{"formula": "SnMoS₄", "sg": "Pm", "xc": "rVV10", "lowest zone-centre optic mode frequency (negative when imaginary) [1/cm]": 48.64}